Computed values

crystal, space group, system, theory, D(E) averaged from about 0.2 eV below to about 0.2 eV above EF [states/eV per atom]
YZn₃Ru₂, Cmmm, in the unit cell of YZn₃Co₂, DFT-PBEsol, 0.527
Ba2Al3Ge, P-6m2, -, TASK, 0.449